At the transition-state theory on PBEsol with r²SCAN+rVV10's prefactor level, an isolated Cu adatom on Cu(100) carrying one S atom per four surface atoms (remark: not checked against measurements; the added element's arrangement is assumed) shows a single-path hopping rate in the most favourable direction at 25 °C of 0.066 s⁻¹, a single-path hopping rate in the most favourable direction at 100 °C of 40 s⁻¹, a single-path hopping rate in the most favourable direction at 250 °C of 61000 s⁻¹ and a single-path hopping rate in the most favourable direction at 400 °C of 3.5e+06 s⁻¹.
At the transition-state theory on RPBE with PBEsol's prefactor level, a single Cu adatom on Ru(0001) with Ag in a quarter of its top layer (remark: not checked against measurements; the added element's arrangement is assumed) shows a single-path hopping rate in the most favourable direction at 25 °C of 140000 s⁻¹, a single-path hopping rate in the most favourable direction at 100 °C of 4e+06 s⁻¹, a single-path hopping rate in the most favourable direction at 250 °C of 1.8e+08 s⁻¹ and a single-path hopping rate in the most favourable direction at 400 °C of 1.4e+09 s⁻¹.
At the transition-state theory on r²SCAN+rVV10 level, a single Ru adatom on Pd(1 ML, pseudomorphic)/W(110) (remark: not checked against measurements; the added element's arrangement is assumed) shows a single-path hopping rate in the most favourable direction at 25 °C of 390000 s⁻¹, a single-path hopping rate in the most favourable direction at 100 °C of 9e+06 s⁻¹, a single-path hopping rate in the most favourable direction at 250 °C of 3.2e+08 s⁻¹ and a single-path hopping rate in the most favourable direction at 400 °C of 2.3e+09 s⁻¹.
According to transition-state theory on r²SCAN+rVV10, a single niobium atom on the (110) face of molybdenum (remark: this method missed its lab check on barriers) has a single-path hopping rate in the most favourable direction at 25 °C of 37000 s⁻¹, a single-path hopping rate in the most favourable direction at 100 °C of 1.3e+06 s⁻¹, a single-path hopping rate in the most favourable direction at 250 °C of 7.2e+07 s⁻¹ and a single-path hopping rate in the most favourable direction at 400 °C of 6.8e+08 s⁻¹.